Calculated properties

Within DFT (r2SCAN), Sr2CuO3 (distrontium cuprate) [Immm] is found to have a bulk elastic modulus of 108 GPa.

Cu3 Fe1 O3 [Amm2] was studied in r2SCAN+U, where its bulk elastic modulus equals 111 GPa.

Cd1 Na4 O3 [P21/c] was studied in r2SCAN+rVV10, where its bulk elastic modulus equals 63 GPa.

Within DFT (r2SCAN), Co3 Rh1 Sn2 Ti2 [Pn-3m] is found to have a bulk elastic modulus of 176 GPa.

Within DFT (r2SCAN), Bi2 Mn1 Zr4 [I4/mcm] is found to have a bulk elastic modulus of 77 GPa.

Co4 Ge1 Mn2 P1 [P4/mmm] was studied in DFT (r2SCAN), where its bulk elastic modulus equals 220 GPa.

Within DFT (r2SCAN), Ba6AuScHf2Ti2O18 [I4/mmm] is found to have a bulk elastic modulus of 162 GPa.

Within r2SCAN+U, CuCdFeSnO5 [Pmn21] is found to have a bulk elastic modulus of 160 GPa.

Hf2 Mn6 Si1 Ti2 V1 [P-3m1] was studied in DFT (r2SCAN), where its bulk elastic modulus equals 69 GPa.

Within BEEF-vdW, Hf2 Ta4 W7 [R-3m] is found to have a bulk elastic modulus of 229 GPa.

Within DFT (r2SCAN), Er1 Mn2 Si2 [I4/mmm] is found to have a bulk elastic modulus of 133 GPa.

InMoO3 [R32] was studied in r2SCAN+U, where its bulk elastic modulus equals 187 GPa.